First-principles data

Formula; Space group; System; Theory; Remark; Result; measured
chalcopyrite silver aluminum sulfide; -; Fe atom occupying an Al lattice site (Fe_{Al}), Fe doping level: 10%; r²SCAN; -; "computed widest gap near the Fermi level 1.036 eV; computed gap between filled and empty levels 1.036 eV"; undoped AgAlS2 (chalcopyrite, I-42d): band gap 3.13 eV
ScMoO2; #166; (11-20)-oriented surface, 10.6-Å-thick slab; HSE06; doubtful: it includes the strain energy of another functional's geometry; surface energy 0.0 J/m²; -
CoCr2Se4; #12; -; r²SCAN; -; "lattice constant a 12.80 Å; lattice constant b 3.659 Å; lattice constant c 6.316 Å; density 6.134 g/cm³; mean distance to the nearest neighbour 2.498 Å; β of the conventional cell 118.8 °"; -
Zr5Ge3O; #193; neutral vacant Zr site (Va_{Zr}) (17-fold site), 36-atom host supercell, chemical potentials taken from the elemental phases; rMS-RPBEl; doubtful: it includes the strain energy of another functional's geometry; formation energy 2.7 eV; -